Simulation summary

Within SOGGA, monoclinic YScO<sub>4</sub> (#8) is found to have a hole effective mass (harmonic mean over directions) of 1.874 m_0.

orthorhombic ScGaTe<sub>3</sub> (#36) was studied in optB88-vdW (remark: doubtful: the gap is so narrow that the bands may be inverted), where its hole effective mass (harmonic mean over directions) equals 0.297 m_0.

Within mBJ, tetragonal ScGe<sub>2</sub>NbO<sub>8</sub> (#119) (remark: doubtful) is found to have a hole effective mass (harmonic mean over directions) of 3.617 m_0.

Within TASK, rhombohedral Na<sub>2</sub>InSbI<sub>6</sub> (#146) is found to have a hole effective mass (harmonic mean over directions) of 0.369 m_0.

AlB3P3As (Pm) was studied in GFN1-xTB (tight binding), where its hole effective mass (harmonic mean over directions) equals 0.253 m_0.

Within DFT-LDA, monoclinic Mg<sub>6</sub>S<sub>2</sub>Te<sub>3</sub>Se (#8) is found to have a hole effective mass (harmonic mean over directions) of 0.423 m_0.

Within r2SCAN meta-GGA, trigonal ordered Hg<sub>0.375</sub>Zn<sub>0.625</sub>S (#156) is found to have a hole effective mass (harmonic mean over directions) of 0.453 m_0.

tetragonal Li<sub>6</sub>BiSb (#123) (1 + 1 superlattice) was studied in GGA-PBEsol, where its hole effective mass (harmonic mean over directions) equals 0.241 m_0, its shear modulus (VRH average) equals 25.50 GPa, its polycrystalline Young's modulus (Hill) equals 60.40 GPa, its Poisson's ratio (Hill) equals 0.184, its isotropic aggregate V<sub>P</sub> equals 3.884 km/s and its transverse sound velocity v<sub>t</sub> of the polycrystalline aggregate equals 2.417 km/s.